Simulation summary

formula  symmetry  system  method  remark  result
rutile GeO2  P42/mnm  N on O's site next to interstitial H, charge +1, spin 1/2, about Cs symmetry, nucleus: O with 3 Ge at 1.88 to 1.91 Å, 2.69 Å from the atom with the most spin, mean of 2 alike  HSE  -  isotropic ¹⁷O hyperfine constant A$_{iso}$ -1.65 MHz; ¹⁷O anisotropic HFCC A$_{aniso}$ (A∥ = A$_{iso}$ + 2A_aniso) -2.39 MHz; ¹⁷O quadrupole coupling constant 7.73 MHz; asymmetry of the EFG tensor 0.09; ∫(ρ↑ − ρ↓) dV over the atom's Voronoi cell 0.010 electrons; l = 1 component of the spin population in the atom's PAW sphere 0.009 electrons
InGaZnO4  P2/m  vacancy of Zn, Ga and Zn ordered in rows, charge -1, spin 1/2, about Cs symmetry, nucleus: O with 1 Zn at 2.02 Å and 3 In at 2.15 to 2.19 Å, 2.71 Å from the atom with the most spin  HSE  this charge is never the stable one  isotropic ¹⁷O hyperfine constant A$_{iso}$ -3.89 MHz; ¹⁷O anisotropic HFCC A$_{aniso}$ (A∥ = A$_{iso}$ + 2A_aniso) -10.8 MHz; ∫(ρ↑ − ρ↓) dV over the atom's Voronoi cell 0.058 electrons; PAW-sphere s spin population of the atom 0.001 electrons; l = 1 component of the spin population in the atom's PAW sphere 0.055 electrons
alpha-Al2O3  R-3c  Ge on Al's site, charge 0, spin 1/2, about C3 symmetry, nucleus: O with 3 Al at 1.84 to 1.96 Å and 1 Ge at 1.97 Å, 1.97 Å from the atom with the most spin, mean of 3 alike  PBEsol on HSE06 geometries  this charge is never the stable one  isotropic ¹⁷O hyperfine constant A$_{iso}$ -122 MHz; ¹⁷O anisotropic HFCC A$_{aniso}$ (A∥ = A$_{iso}$ + 2A_aniso) -19.1 MHz; ¹⁷O quadrupole coupling constant 2.46 MHz; ∫(ρ↑ − ρ↓) dV over the atom's Voronoi cell 0.120 electrons
α-quartz SiO$_2$  #154  complex of a F-for-O substitution and a Sn-for-Si substitution, charge 0, spin 1/2, about C1 symmetry, nucleus: O with 2 Si at 1.62 to 1.63 Å, 3.15 Å from the atom with the most spin  PBEsol on HSE06 geometries  -  isotropic ¹⁷O hyperfine constant A$_{iso}$ -17.7 MHz; ¹⁷O anisotropic HFCC A$_{aniso}$ (A∥ = A$_{iso}$ + 2A_aniso) -3.23 MHz; ¹⁷O quadrupole coupling constant -5.05 MHz; ∫(ρ↑ − ρ↓) dV over the atom's Voronoi cell 0.038 electrons
baddeleyite-type HfO$_2$  -  Cu-for-Hf substitution, charge -1, spin 1, about C1 symmetry, nucleus: O with 3 Hf at 2.11 to 2.21 Å and 1 Cu at 2.31 Å, 2.31 Å from the atom with the most spin  r2SCAN on HSE06 geometries  the ground state is unsure; in a test radical the isotropic part was over 25% off the all-electron value  isotropic ¹⁷O hyperfine constant A$_{iso}$ -13.9 MHz; ¹⁷O anisotropic HFCC A$_{aniso}$ (A∥ = A$_{iso}$ + 2A_aniso) -6.20 MHz
HfZrO4  Pc  vacancy of O next to a vacancy of Zr, polar orthorhombic phase, Hf and Zr in alternate (001) planes, charge -1, spin 1/2, on the O site with 1 Hf and 2 Zr at a mean 2.11 Å, about C1 symmetry, nucleus: O with 2 Hf at 2.04 to 2.14 Å and 1 Zr at 2.07 Å, 2.73 Å from the atom with the most spin  PBEsol on HSE06 geometries  this charge is never the stable one  isotropic ¹⁷O hyperfine constant A$_{iso}$ -3.13 MHz; ¹⁷O anisotropic HFCC A$_{aniso}$ (A∥ = A$_{iso}$ + 2A_aniso) -4.23 MHz; ¹⁷O quadrupole coupling constant 1.83 MHz; ∫(ρ↑ − ρ↓) dV over the atom's Voronoi cell 0.025 electrons
HfSiO4  I41/amd  interstitial H next to interstitial H, charge -1, spin 1/2, about C2 symmetry, nucleus: O with 1 Si at 1.64 Å and 2 Hf at 2.12 to 2.31 Å, 1.98 Å from the atom with the most spin, mean of 2 alike  HSE  this charge is never the stable one  isotropic ¹⁷O hyperfine constant A$_{iso}$ -24.7 MHz; ¹⁷O anisotropic HFCC A$_{aniso}$ (A∥ = A$_{iso}$ + 2A_aniso) -8.66 MHz; ∫(ρ↑ − ρ↓) dV over the atom's Voronoi cell 0.047 electrons; PAW-sphere s spin population of the atom 0.003 electrons; l = 1 component of the spin population in the atom's PAW sphere 0.040 electrons
β-Si3N4  P63/m  interstitial O, charge +1, spin 1/2, about C1 symmetry, nucleus: O with 1 N at 1.30 Å and 1 Si at 1.66 Å, part of the defect, 1.3 Å from the atom with the most spin  r2SCAN on HSE06 geometries  in a test radical the isotropic part was over 25% off the all-electron value  isotropic ¹⁷O hyperfine constant A$_{iso}$ -63.6 MHz; ¹⁷O anisotropic HFCC A$_{aniso}$ (A∥ = A$_{iso}$ + 2A_aniso) -38.8 MHz
ZnO  -  Ag-for-Zn substitution, charge 0, spin 1/2, about C3v symmetry, nucleus: O with 3 Zn at 1.93 to 1.95 Å and 1 Ag at 2.21 Å, 2.21 Å from the atom with the most spin, mean of 3 alike  PBEsol on HSE06 geometries  -  isotropic ¹⁷O hyperfine constant A$_{iso}$ -5.04 MHz; ¹⁷O anisotropic HFCC A$_{aniso}$ (A∥ = A$_{iso}$ + 2A_aniso) -9.68 MHz; ¹⁷O quadrupole coupling constant 1.10 MHz; ∫(ρ↑ − ρ↓) dV over the atom's Voronoi cell 0.071 electrons
cubic In$_2$O$_3$  -  complex of a N-for-O substitution and a N-for-O substitution, charge +1, spin 1/2, about C2 symmetry, nucleus: O with 4 In at 2.13 to 2.24 Å, 2.77 Å from the atom with the most spin, mean of 2 alike  DD-PBE0 on HSE06 geometries  -  isotropic ¹⁷O hyperfine constant A$_{iso}$ -15.2 MHz; ¹⁷O anisotropic HFCC A$_{aniso}$ (A∥ = A$_{iso}$ + 2A_aniso) -4.35 MHz; ¹⁷O quadrupole coupling constant 1.77 MHz; ∫(ρ↑ − ρ↓) dV over the atom's Voronoi cell 0.026 electrons
MgO  -  O self-interstitial, charge +1, spin 1/2, about C2h symmetry, nucleus: O with 6 Mg at 2.10 to 2.13 Å, 2.58 Å from the atom with the most spin, mean of 4 alike  PBEsol on HSE06 geometries  -  isotropic ¹⁷O hyperfine constant A$_{iso}$ -3.59 MHz; ¹⁷O anisotropic HFCC A$_{aniso}$ (A∥ = A$_{iso}$ + 2A_aniso) -7.59 MHz; ¹⁷O quadrupole coupling constant -0.31 MHz; ∫(ρ↑ − ρ↓) dV over the atom's Voronoi cell 0.048 electrons
rutile (TiO$_2$)  -  Ti vacancy defect, charge -3, spin 1/2, about C1 symmetry, nucleus: O with 2 Ti at 1.98 to 1.99 Å, with the most spin  r2SCAN on HSE06 geometries  this charge is never the stable one; in a test radical the isotropic part was over 25% off the all-electron value  isotropic ¹⁷O hyperfine constant A$_{iso}$ -91.0 MHz; ¹⁷O anisotropic HFCC A$_{aniso}$ (A∥ = A$_{iso}$ + 2A_aniso) -119 MHz
sinoite (Si$_2$N$_2$O)  -  O vacancy defect, charge -1, spin 1/2, about C1 symmetry, nucleus: O with 2 Si at 1.63 Å, 3.64 Å from the atom with the most spin  PBEsol on HSE06 geometries  -  isotropic ¹⁷O hyperfine constant A$_{iso}$ -9.21 MHz; ¹⁷O anisotropic HFCC A$_{aniso}$ (A∥ = A$_{iso}$ + 2A_aniso) -3.59 MHz; ¹⁷O quadrupole coupling constant -4.54 MHz; ∫(ρ↑ − ρ↓) dV over the atom's Voronoi cell 0.040 electrons
monoclinic ZrO2  P21/c  Si on Zr's site, charge -1, spin 1/2, about C1 symmetry, nucleus: O with 1 Si at 1.69 Å and 2 Zr at 2.15 to 2.16 Å, 1.69 Å from the atom with the most spin  PBEsol on HSE06 geometries  -  isotropic ¹⁷O hyperfine constant A$_{iso}$ -27.5 MHz; ¹⁷O anisotropic HFCC A$_{aniso}$ (A∥ = A$_{iso}$ + 2A_aniso) -7.53 MHz; ¹⁷O quadrupole coupling constant 2.11 MHz; ∫(ρ↑ − ρ↓) dV over the atom's Voronoi cell 0.047 electrons